Computed values

Q: What does TASK on r2SCAN+rVV10 geometries give for As-substituted 2H-MoSe2 (P63/mmc, 6.25% of the Se sublattice, 2.0×10²¹ dopants/cm³) (neutral dopants periodically arranged in the layered bulk, cell fixed to the undoped r2SCAN+rVV10 one, spin-orbit interaction omitted) (remark: not checked against measurements; the sampled k-points may miss some valleys)?
A: The distance of EF below the VB edge (undoped host, equal number of holes, jellium countercharge) is 0.479 eV.

Task: estimate the r²SCAN result for SiGe (F-43m) with B replacing 1.56% of the Ge atoms (3.7×10²⁰ cm⁻³) (neutral dopants arranged periodically in an ordered alloy, fixed undoped r2SCAN cell, without spin-orbit interaction) (remark: not checked against measurements).
Answer: distance of EF below the VB edge (undoped host, equal number of holes, jellium countercharge) 0.190 eV

Q: What does HSE06 on r2SCAN+rVV10 geometries give for P-substituted 2H-WS2 (P63/mmc, 6.25% of the S sublattice, 2.3×10²¹ dopants/cm³) (neutral dopants periodically arranged in the layered bulk, cell fixed to the undoped r2SCAN+rVV10 one, spin-orbit interaction omitted) (remark: not checked against measurements)?
A: The distance of EF below the VB edge (undoped host, equal number of holes, jellium countercharge) is 0.773 eV.

Q: What does r²SCAN give for In-substituted Si3Ge (P-4m2, 6.25% of Ge atoms replaced, dopant density 7.5×10²⁰ cm⁻³) (neutral dopants arranged periodically in an ordered alloy, fixed undoped r2SCAN cell, without spin-orbit interaction) (remark: not checked against measurements)?
A: The Fermi level position below the valence band maximum is 0.259 eV and the distance of the Fermi level below the bottom of the conduction band is 0.717 eV.